formula, space group, system, method, remark, formation energy from the elements [eV/atom]
Sn3Sb6Te7Se5, P1, -, rev-vdW-DF2, -, -0.2
monoclinic niobium titanium molybdenum sulfide (NbTi2Mo2S10), Cm, -, rVV10, -, -1.1
monoclinic Al5 As3 N1 Sb1, Cm, -, SCAN+rVV10, doubtful: it includes the strain energy of another functional's geometry, -0.5
monoclinic tantalum titanium oxide (Ta2TiO6), Cm, -, vdW-DF2, doubtful: it includes the strain energy of another functional's geometry, -3.2
orthorhombic Cu2 O2 S1 Se1 Y2, Imma, -, PBEsol, -, -2.1
Ti5Se2S2, C2/m, -, LAK, doubtful: it includes the strain energy of another functional's geometry, -1.2
triclinic La-Ni-Cu compound LaNiCu2, P-1, -, PBEsol, -, -0.2
monoclinic Ba1 Co1 O8 Te2, C2/m, -, r2SCAN+rVV10, -, -1.4
Pt2Ni, I4/mmm, -, HSE06, doubtful: it includes the strain energy of another functional's geometry, -0.3
rhombohedral Mn1 Ni1 S1 Te1, R3m, "2D sheet, 1 layer", MACE-MPA-0 (machine-learned potential), doubtful: it includes the strain energy of another functional's geometry, -0.4
rhombohedral Ba-Mg-Ag-Ga compound BaMg2Ag2Ga2, R-3m, -, r2SCAN, -, -0.3
trigonal zirconium tantalum carbide (Zr7TaC4), P3m1, -, PBEsol, -, -0.6
orthorhombic B2 N1 P1, Pmc21, -, WC, doubtful: it includes the strain energy of another functional's geometry, -0.6
hexagonal ruthenium boride (RuB), P63/mmc, -, r2SCAN, -, -0.3
tetragonal Ca-Mg-Ag compound Ca3Mg2Ag, P4/mmm, -, r2SCAN+D3(BJ), -, -0.1
Sc5Rh6Ga, Immm, -, r2SCAN+SOC, doubtful: it includes the strain energy of another functional's geometry, -1.1